compound, system, theory, remark, Ga 1s BE shift (initial state only) vs. mean Ga BE of the defect-free film [eV], "Ga 1s binding energy shift in the initial-state approximation, relative to the same atom without the defect [eV]"
a-InGaZnO4, "Ga atom (bonded to 4 O; 2.87 Å from the defect) at an O vacancy (charge +2; the missing O was bonded to 1 Ga and 2 Zn; nearest metals Zn at 2.0 Å, Zn at 2.0 Å, Ga at 2.6 Å, Ga at 2.9 Å and In at 3.7 Å)", DFT-r2SCAN, "not checked against measurements; a learned potential made the glass; includes a lasting rearrangement of the glass; without the cell's charged background, about 0.2 eV higher per unit of positive charge; with the core hole its sign may differ", 0.12, 0.40
a-Ga2O3, "Ga atom (bonded to 5 O; 2.41 Å from the defect) at an O vacancy (charge 0; the missing O was bonded to 3 Ga; nearest metals Ga at 1.3 Å, Ga at 1.7 Å, Ga at 2.4 Å, Ga at 3.3 Å and Ga at 3.7 Å)", DFT-r2SCAN, not checked against measurements; a learned potential made the glass; with the core hole its sign may differ, 0.19, 0.37